Q: What does DFT (r2SCAN) give for an H atom (neighbours Zn at 1.63 Å (which has 3 O), Ga at 1.79 Å (4 O); nearest O at 2.47 and 2.49 Å) at interstitial H (charge -1; as H on metal; nearest metals Zn at 1.6 Å, Ga at 1.8 Å, In at 3.1 Å, In at 3.3 Å and In at 3.3 Å) in amorphous oxide with a metal composition of In:Ga:Zn = 3:1:1 (remark: such values missed their lab check, which had only other elements; a learned potential made the glass; usually not the lowest form at this charge)?
A: The quadrupolar coupling C_Q(²H) is 0.066 MHz and the EFG asymmetry parameter η is 0.32.

Task: estimate the DFT (r2SCAN) result for an H atom (neighbours In at 1.88 Å (which has 4 O), In at 1.95 Å (5 O); nearest O at 2.48 and 2.62 Å) at an O vacancy holding one H (charge +1; as H on metal; the missing O was bonded to 3 In; nearest metals In at 2.1 Å, In at 2.2 Å, In at 2.3 Å, In at 3.1 Å and In at 3.2 Å) in amorphous form of In₂O₃ (remark: such values missed their lab check, which had only other elements; a learned potential made the glass).
Answer: quadrupolar coupling C_Q(²H) 0.053 MHz and EFG asymmetry parameter η 0.19

Q: What does LAK on r2SCAN geometries give for an H atom (of a hydroxyl; nearest O at 0.970 and 2.73 Å; its O has Ga at 1.90 Å (which has 4 O), In at 2.25 Å (6 O), Zn at 2.25 Å (5 O)) at an O vacancy holding two H (charge +2; as one H on metal and a hydroxyl; the missing O was bonded to 1 In, 2 Ga and 1 Zn; nearest metals Ga at 1.8 Å, Ga at 2.3 Å, In at 2.4 Å, Zn at 2.8 Å and Ga at 3.4 Å) in amorphous oxide with a metal composition of In:Ga:Zn = 2:3:1 (remark: such values missed their lab check, which had only other elements; a learned potential made the glass)?
A: The quadrupolar coupling C_Q(²H) is 0.290 MHz and the EFG asymmetry parameter η is 0.02.

Q: What does DFT (r2SCAN) give for an H atom (neighbours Zn at 1.82 Å (which has 4 O), In at 1.93 Å (4 O); nearest O at 2.53 and 2.54 Å) at an O vacancy with one H 2.2 Å away (charge -1; as H on metal; the missing O was bonded to 1 In, 1 Ga and 2 Zn; the metals nearest to the vacant site are Ga at 1.7 Å, Zn at 1.8 Å, Zn at 2.3 Å, In at 2.4 Å and Zn at 2.9 Å) in a-InGaZnO₄ obtained at a quenching rate of 3 K ps⁻¹ (remark: such values missed their lab check, which had only other elements; a learned potential made the glass; metals trap two of the electrons, and in HSE06 such forms are almost never as stable as charge +1)?
A: The quadrupolar coupling C_Q(²H) is -0.030 MHz and the EFG asymmetry parameter η is 0.82.

Task: estimate the DFT (r2SCAN) result for an H atom (neighbours Ga at 1.61 Å (which has 3 O), Zn at 1.76 Å (3 O); nearest O at 2.76 and 2.80 Å) at an O vacancy holding two H (charge 0; as two H on metals; the missing O was bonded to 1 Ga and 3 Zn; nearest metals Ga at 1.6 Å, Zn at 2.1 Å, Zn at 2.2 Å, Zn at 2.7 Å and Zn at 3.4 Å) in amorphous oxide with a metal composition of In:Ga:Zn = 1:3:6 (remark: such values missed their lab check, which had only other elements; a learned potential made the glass).
Answer: quadrupolar coupling C_Q(²H) 0.076 MHz and EFG asymmetry parameter η 0.30

Task: estimate the DFT (r2SCAN) result for an H atom (neighbours Ga at 1.52 Å (which has 3 O); nearest O at 2.63 and 2.72 Å) at an O vacancy holding one H (charge -1; as H on metal; the missing O was bonded to 1 In and 2 Ga; nearest metals Ga at 1.8 Å, In at 2.1 Å, Ga at 2.1 Å, Ga at 3.4 Å and Ga at 3.6 Å) in In-Ga-O in the amorphous phase (In:Ga at. ratio 1:5) (remark: such values missed their lab check, which had only other elements; a learned potential made the glass; metals trap two of the electrons, and in HSE06 such forms are almost never as stable as charge +1).
Answer: quadrupolar coupling C_Q(²H) 0.088 MHz and EFG asymmetry parameter η 0.04

Q: What does LAK on r2SCAN geometries give for an H atom (of a hydroxyl; nearest O at 0.980 and 1.84 Å; its O has Zn at 2.01 Å (which has 4 O), Zn at 2.03 Å (3 O), Zn at 2.06 Å (4 O)) at interstitial H (charge -1; as a hydroxyl; nearest metals Zn at 2.4 Å, Zn at 2.5 Å, Zn at 2.5 Å, Zn at 2.6 Å and Ga at 2.8 Å) in Ga-Zn-O in the amorphous phase (Ga:Zn at. ratio 1:5) (remark: such values missed their lab check, which had only other elements; a learned potential made the glass; metals trap two of the electrons, and in HSE06 such forms are almost never as stable as charge +1; includes a lasting rearrangement of the glass)?
A: The quadrupolar coupling C_Q(²H) is 0.245 MHz and the EFG asymmetry parameter η is 0.01.

Task: estimate the LAK on r2SCAN geometries result for an H atom (neighbours Ga at 1.67 Å (which has 3 O), Ga at 1.69 Å (3 O); nearest O at 2.78 and 2.79 Å) at an O vacancy holding one H (charge +1; as H on metal; the missing O was bonded to 3 Ga; nearest metals Ga at 1.7 Å, Ga at 1.8 Å, Ga at 2.6 Å, Ga at 3.3 Å and Ga at 3.4 Å) in Ga-Zn-O in the amorphous phase (Ga:Zn at. ratio 5:1) (remark: such values missed their lab check, which had only other elements; a learned potential made the glass; includes a lasting rearrangement of the glass).
Answer: quadrupolar coupling C_Q(²H) 0.083 MHz and EFG asymmetry parameter η 0.29

Q: What does HSE06 on r2SCAN geometries give for an H atom (neighbours Zn at 1.66 Å (which has 3 O), Zn at 1.79 Å (4 O); nearest O at 2.59 and 2.77 Å) at interstitial H (charge -1; as H on metal; nearest metals Zn at 1.7 Å, Zn at 1.8 Å, Zn at 2.9 Å, Zn at 2.9 Å and In at 3.1 Å) in amorphous oxide with a metal composition of In:Ga:Zn = 5:1:6 (remark: such values missed their lab check, which had only other elements; a learned potential made the glass; usually not the lowest form at this charge)?
A: The quadrupolar coupling C_Q(²H) is 0.062 MHz and the EFG asymmetry parameter η is 0.30.

Task: estimate the HSE06 on r2SCAN geometries result for an H atom (of a hydroxyl; nearest O at 1.009 and 1.62 Å; its O has Zn at 1.96 Å (which has 4 O), In at 2.21 Å (6 O), In at 2.39 Å (6 O)) at interstitial H (charge +1; as a hydroxyl; nearest metals Zn at 2.4 Å, In at 2.6 Å, In at 2.7 Å, In at 2.8 Å and Zn at 2.8 Å) in amorphous In-Zn oxide (In:Zn = 5:1) (remark: such values missed their lab check, which had only other elements; a learned potential made the glass).
Answer: quadrupolar coupling C_Q(²H) 0.172 MHz and EFG asymmetry parameter η 0.01

Q: What does DFT (r2SCAN) give for an H atom (neighbours Zn at 1.70 Å (which has 3 O), In at 1.93 Å (4 O); nearest O at 2.88 and 2.98 Å) at an O vacancy holding one H (charge +1; as H on metal; the missing O was bonded to 1 In and 2 Zn; nearest metals Zn at 1.9 Å, In at 1.9 Å, Zn at 2.4 Å, In at 3.4 Å and In at 3.5 Å) in amorphous In-Zn oxide (In:Zn = 2:1) (remark: such values missed their lab check, which had only other elements; a learned potential made the glass)?
A: The quadrupolar coupling C_Q(²H) is 0.069 MHz and the EFG asymmetry parameter η is 0.11.

Task: estimate the DFT (r2SCAN) result for an H atom (of a hydroxyl; nearest O at 1.007 and 1.63 Å; its O has Zn at 2.02 Å (which has 5 O), In at 2.17 Å (5 O), In at 2.54 Å (6 O)) at interstitial H (charge -1; as a hydroxyl; nearest metals Zn at 2.3 Å, In at 2.6 Å, Ga at 2.8 Å, In at 2.9 Å and Zn at 3.0 Å) in amorphous oxide with a metal composition of In:Ga:Zn = 5:1:3 (remark: such values missed their lab check, which had only other elements; a learned potential made the glass; it may ionize in a larger cell; metals trap two of the electrons, and in HSE06 such forms are almost never as stable as charge +1).
Answer: quadrupolar coupling C_Q(²H) 0.179 MHz and EFG asymmetry parameter η 0.05

Task: estimate the HSE06 on r2SCAN geometries result for an H atom (of a hydroxyl; nearest O at 1.026 and 1.51 Å; its O has Ga at 1.86 Å (which has 5 O), In at 2.16 Å (5 O)) at interstitial H (charge +1; as a hydroxyl; nearest metals In at 2.3 Å, Ga at 2.4 Å, Ga at 2.7 Å, In at 3.0 Å and In at 3.2 Å) in In-Ga-O in the amorphous phase (In:Ga at. ratio 2:1) (remark: such values missed their lab check, which had only other elements; a learned potential made the glass).
Answer: quadrupolar coupling C_Q(²H) 0.143 MHz and EFG asymmetry parameter η 0.12

Task: estimate the LAK on r2SCAN geometries result for an H atom (neighbours Ga at 1.62 Å (which has 4 O), In at 2.04 Å (5 O); nearest O at 2.41 and 2.42 Å) at interstitial H (charge -1; as H on metal; nearest metals Ga at 1.6 Å, In at 2.0 Å, Ga at 2.7 Å, In at 2.7 Å and Ga at 3.3 Å) in In-Ga-O in the amorphous phase (In:Ga at. ratio 1:1) (remark: such values missed their lab check, which had only other elements; a learned potential made the glass; usually not the lowest form at this charge).
Answer: quadrupolar coupling C_Q(²H) 0.084 MHz and EFG asymmetry parameter η 0.17

Task: estimate the LAK on r2SCAN geometries result for an H atom (neighbours Zn at 1.74 Å (which has 4 O), Zn at 1.78 Å (3 O); nearest O at 2.52 and 2.89 Å) at an O vacancy with one H 2.3 Å away (charge -1; as H on metal; the missing O was bonded to 1 In and 3 Zn; the metals nearest to the vacant site are In at 1.9 Å, Zn at 2.0 Å, Zn at 2.2 Å, Zn at 2.2 Å and In at 3.0 Å) in In-Zn-O in the amorphous phase (In:Zn at. ratio 1:1) (remark: such values missed their lab check, which had only other elements; a learned potential made the glass; it may ionize in a larger cell; metals trap two of the electrons, and in HSE06 such forms are almost never as stable as charge +1; the sign means little, as η is near 1).
Answer: quadrupolar coupling C_Q(²H) -0.034 MHz and EFG asymmetry parameter η 0.88

Q: What does HSE06 on r2SCAN geometries give for an H atom (of a hydroxyl; nearest O at 0.979 and 2.63 Å; its O has Ga at 1.90 Å (which has 4 O), Zn at 2.20 Å (4 O), In at 2.34 Å (6 O); H at 1.88 Å) at two interstitial H from a split H2 (charge 0; as one H on metal and a hydroxyl; the metals nearest to either H are Zn at 1.6 Å, Zn at 1.9 Å, Ga at 2.3 Å, Zn at 2.5 Å and In at 2.7 Å) in amorphous oxide with a metal composition of In:Ga:Zn = 3:1:2 (remark: such values missed their lab check, which had only other elements; a learned potential made the glass; includes a lasting rearrangement of the glass)?
A: The quadrupolar coupling C_Q(²H) is 0.261 MHz and the EFG asymmetry parameter η is 0.03.